When a surface Al atom (bonded to 7 Al, and to F of the adsorbate; 0.3 Å above the adsorbate-free surface's top heavy atom) beside reacted SF6 (split into F3S (with no bond to the surface) and 3 × F (on Al)) on bare (111)-oriented aluminum surface (θ = 0.91 nm⁻²) is calculated with PBEsol ΔSCF on r2SCAN+rVV10 geometries (remark: its lab check passed, but had no case like this; other products may be lower), the Al 2p3/2 core-level binding energy relative to EF (calibrated against one experimental peak) is 72.94 eV and the ΔEB(Al 2p3/2) relative to the substrate line is 0.30 eV.
We ran r2SCAN ΔSCF on r2SCAN+rVV10 geometries on a surface Al atom (bonded to 4 O, and to N of the adsorbate; 1.8 Å below the adsorbate-free surface's top heavy atom) beside intact adsorbed Zr(NMe2)4 on amorphous Al2O3 with 7.2 OH per nm² (coverage 0.45 per nm²) (remark: its lab check passed, but had no case like this; one small patch, and a learned potential made the glass; the surface is metastable, as it has a lower form; its calibration, in a metal, may not carry over; at best metastable, as a reacted form is lower) and found that its Al 2p3/2 binding energy (referenced to the vacuum level of the adsorbate-free surface, calibrated to one measured line) is 79.40 eV.
When a surface Al atom (bonded to 3 N; 2.1 Å below the adsorbate-free surface's top heavy atom) beside intact adsorbed GaMe3 on (0001) surface of AlN with three fluorine atoms for every four outermost aluminum atoms (θ = 1.00 nm⁻²) is calculated with HSE06 ΔSCF on r2SCAN+rVV10 geometries (remark: its lab check passed, but had no case like this; the slab has an unscreened polarization field; the slab's own field lowers the top's lines by roughly 0.55 eV against the substrate's; its calibration, in a metal, may not carry over; at best metastable, as a reacted form is lower; a bond of the surface opens), the Al 2p3/2 binding energy (referenced to the vacuum level of the adsorbate-free surface, calibrated to one measured line) is 80.84 eV.